At the r2SCAN level, orthorhombic SrNi5Ge2 (space group Immm, No. 71) shows a mean Bader effective charge QB of Sr of 1.32 e, a mean Bader effective charge QB of Ni of -0.20 e and a mean Bader effective charge QB of Ge of -0.17 e.
According to r2SCAN, tetragonal CrPt9Sb2 (space group P4/mmm, No. 123) has an elastic tensor component C11 of 275 GPa, an elastic tensor component C12 of 190 GPa, an elastic tensor component C13 of 181 GPa, an elastic tensor component C33 of 243 GPa, an elastic tensor component C44 of 58.3 GPa and an elastic tensor component C66 of 77.8 GPa.
According to r²SCAN+U+rVV10, FeSO4·4H2O (space group P21/c) has a minimum H–O interatomic distance of 0.97 Å, a minimum S–O interatomic distance of 1.47 Å and a minimum Fe–O interatomic distance of 2.10 Å.
According to r2SCAN, rhombohedral CaAu9Bi2 (space group R-3m, No. 166) has an imaginary part of the interband dielectric function at 3 eV of 15 and an imaginary part of the interband dielectric function at 5 eV of 5.4.
At the r2SCAN level, trigonal SrSn2 (space group P-3m1, No. 164) shows an EFG Vzz (Sr) of 2.25 ×10²¹ V/m², a Sr quadrupolar asymmetry parameter ηQ of 0.00, a size of the Sr NMR quadrupolar coupling CQ of 16.6 MHz, a highest Sr NQR frequency of 2.76 MHz, an EFG Vzz (Sn) of -7.52 ×10²¹ V/m² and a Sn quadrupolar asymmetry parameter ηQ of 0.00.
At the r2SCAN level, Ni3PdCu (space group C2/m) shows an average volume per atom of 11.7 A^3/atom.
According to HSE06, BaYFe4O7 (space group P21) has a theoretical bandgap of 2.31 eV.
At the r2SCAN level, monoclinic Sc8RuIr2 (space group C2/m, No. 12) shows a ρλ product along the least favorable axis of 36.6 ×10⁻¹⁶ Ω m².
According to HSE06, monoclinic Ba2NpZrO6 (space group C2/m, No. 12) has a theoretical smallest direct gap of 3.74 eV.
At the r2SCAN level, tetragonal SrIr2Ga2 (space group P4/nmm, No. 129) shows a color coordinate L* of 81, a color coordinate a* of -1, a colour coordinate b* of 2 and a CIELAB chroma C* of 3.
According to r2SCAN, monoclinic Cs2SrPuO4 (space group P2/m, No. 10) has a minimum Pu–O interatomic distance of 2.18 Å, a minimum Sr–O interatomic distance of 2.53 Å and a minimum Cs–O interatomic distance of 3.01 Å.
At the r2SCAN level, tetragonal CaScSn6 (space group P4/mmm, No. 123) shows a DOS at EF with SOC of 0.42 per eV per atom.
According to r²SCAN+rVV10, orthorhombic Sr2AuPaS5 (space group Cmc2_1, No. 36) has a 5d orbital population per Au atom (occupied states) of 9.5, a normalized first moment of the occupied Au 5d projected density of states about the VBM of -3.84 eV, a 6d orbital population per Pa atom (occupied states) of 2.8, a 5f orbital population per Pa atom (occupied states) of 1.7, a normalized first moment of the occupied Pa 5f projected density of states about the VBM of -2.31 eV and a 3p orbital population per S atom (occupied states) of 4.8.
According to r²SCAN+U, trigonal NiAmAtO6 (space group P312, No. 149) has an EFG Vzz (Ni) of 0.00 ×10²¹ V/m², an EFG Vzz (At) of -3.46 ×10²¹ V/m², an At quadrupolar asymmetry parameter ηQ of 0.00, an EFG Vzz (O) of -8.28 ×10²¹ V/m², an O quadrupolar asymmetry parameter ηQ of 0.75 and a size of the O NMR quadrupolar coupling CQ of 5.13 MHz.
At the r2SCAN level, Ag3Zn2 (space group C2/m) shows a 4d orbital population per Ag atom (occupied states) of 9.9, a silver 4d band centre (filled states only, Fermi level at zero) of -5.21 eV, a 3d orbital population per Zn atom (occupied states) of 10 and a zinc 3d band centre (filled states only, Fermi level at zero) of -7.77 eV.
According to r2SCAN, trigonal BaCaAu2In2 (space group P-3m1, No. 164) has a ⟨V_Bader⟩(Ba) of 30.1 Å³, a ⟨V_Bader⟩(Ca) of 13.6 Å³, a ⟨V_Bader⟩(Au) of 33.4 Å³ and a ⟨V_Bader⟩(In) of 27.4 Å³.